DFT results

DFT-r2SCAN run on BiScN2 (space group C2/m, monoclinic) finished: electron effective mass = 0.44 m_e
optB88-vdW run on Al3B5As8 (space group Pmm2, orthorhombic) finished: electron effective mass = 0.27 m_e
DFT-PBEsol run on pyrochlore Lu2Hf2O7 (space group Fd-3m) finished: electron effective mass = 0.50 m_e
PW91 run on AgAlO2 (space group R-3m, rhombohedral) finished: electron effective mass = 0.32 m_e
DFT-PBEsol run on matlockite (PbFCl) (space group P4/nmm), at 1 GPa finished: electron effective mass = 0.41 m_e
DFT (LDA) run on La2O2Se (space group P-3m1, trigonal) (remark: doubtful) finished: electron effective mass = 0.85 m_e
DFT-PBEsol run on rutile TiO2 (space group P42/mnm), +2.25% shear strain between [100] and [001] (remark: doubtful) finished: electron effective mass = 0.82 m_e [observed: unstrained TiO2 (anatase, I41/amd): electron mass = 1 m_e (approximate)]
DFT (LDA) run on Ta2O5 (space group Cmmm, orthorhombic), +3% [010]/[100] shear strain (remark: doubtful) finished: electron effective mass = 0.43 m_e
PBE+D3 run on SnGeSi2O8 (space group P3, trigonal), (0001) in-plane biaxial strain of +2.4%, no out-of-plane cell relaxation finished: electron effective mass = 0.64 m_e
DFT (LDA) run on BiSbSe3, 2D form, +0.75% in-plane biaxial strain finished: electron effective mass = 0.10 m_e
GLLB-SC run on Zn2SSe (space group P-4m2, tetragonal) finished: electron effective mass = 0.15 m_e
DFT-PBE run on Na2H2SbCl (space group Pm, monoclinic), under 3 GPa finished: electron effective mass = 0.13 m_e
DFT-PBEsol run on HgBe3S3Se (space group P3m1, trigonal) finished: electron effective mass = 0.29 m_e
PBE+U run on GeZr2O6 (space group C222, orthorhombic) finished: electron effective mass = 0.69 m_e
PBE+D3(BJ) run on NaInCl4 (space group C2/m) finished: electron effective mass = 0.54 m_e
DFT-PBEsol run on tetragonal ZrOS (space group P4/nmm, tetragonal), +0.75% equibiaxial strain in (001) finished: electron effective mass = 0.43 m_e